First-principles data

At the r2SCAN+rVV10 level, the reaction Ti-O + HCl → Ti-Cl + H-O of one molecule with one Ti-O bond in amorphous SrTiO3 (at one 1.8 Å bond picked as typical, with the attacked Ti bonded to 4 O, and the leaving O to 1 Ti and 3 Sr at angles of 109°, 114° and 124° to the bond, in the product) (remark: a learned potential made the glass; other bonds change too; the molecule falls apart with no barrier; the attacked bond doesn't fully break) shows a net charge on the attacked Ti by Bader partitioning of 2.18 e, a Bader charge of the leaving oxygen of -1.32 e, an atoms-in-molecules (AIM) net charge of the molecule's chlorine of -0.76 e and a Bader charge of the transferred hydrogen of 0.57 e.